tetragonal ordered Hf0.8Zr0.2C (#139) by HSEsol -> density of electronic states g(E) within roughly 0.4 eV on either side of the Fermi level 0.095 states/eV per atom
L12 Ni3Ge (Pm-3m) by BEEF-vdW -> calculated bandgap 0.00 eV
monoclinic CuAg4 (#15), (110) surface, film thickness 8.7 Å by HISS (remark: doubtful: it includes the strain energy of another functional's geometry) -> E_surf 0.98 J m-2
orthorhombic Al2Cu4Rh4Nb3Ti3 (#42) by DFT (LDA) (remark: doubtful: it includes the strain energy of another functional's geometry) -> formation energy per atom -0.30 eV per atom
tetragonal ordered Cd0.5Zn0.5Se (#122), Sb incorporated on the Se sublattice, substitution level 1/16 by DFT (r2SCAN) -> lattice parameter a 5.907 Å, c 11.88 Å, average nearest-neighbor distance at the 4-coordinate dopant site 2.675 Å, ΔV_atom/V_atom 1.298 %
orthorhombic TlAg2AsS4 (#23) by DFT (LDA) -> volume 21.5 Å^3/atom
orthorhombic Sb3AsS6 (#26), atomically thin sheet, thickness 1 layer by DFT (LDA) (remark: doubtful) -> electron affinity χ 4.92 eV
orthorhombic Ni4CoFe (#25) by DFT (r2SCAN) -> lattice parameter a 2.468 Å, b lattice parameter 3.535 Å, c 7.406 Å, ρ_calc 8.982 g cm⁻³, mean nearest-neighbour distance 2.451 Å, shortest interatomic distance 2.440 Å
tetragonal CuIr2Zr (#123) by r²SCAN+SOC -> density of electronic states g(E) within roughly 0.4 eV on either side of the Fermi level 0.691 states/eV per atom
cubic RuV7 (#229) by r²SCAN+rVV10 -> density of electronic states g(E) within roughly 0.4 eV on either side of the Fermi level 1.264 states/eV per atom
AlB2-type YB2 (P6/mmm), Ga substituting for B, 1 in 16 by DFT (r2SCAN) -> lattice parameter a 3.354 Å, c 3.900 Å, average nearest-neighbor distance at the 3-coordinate dopant site 2.104 Å, ΔV_atom/V_atom 4.267 %
orthorhombic Ag2CaBaTeSF2 (#44) by SevenNet-l3i5 (machine-learned potential) -> highest Γ-point phonon frequency of the simulation cell 288.7 cm⁻¹